Simulation summary

ZnInGaO4 (R3m), Nb on Zn's site, ordered model, charge +3 by PBEsol (remark: its small supercell probably lowers the symmetry) → interatomic separation r(Nb-O) for the 3 O atoms closest to Nb 1.87 Å, harmonic niobium–oxygen stretch constant for the 3 closest oxygen atoms 20.4 eV/Å², separation between niobium and its 4th closest neighboring oxygen atom 1.89 Å, bond-stretching force constant k between Nb and its 4th closest O atom 17.6 eV/Å², separation between niobium and its 5th closest neighboring oxygen atom 2.32 Å, bond-stretching force constant k between Nb and its 5th closest O atom 0.3 eV/Å²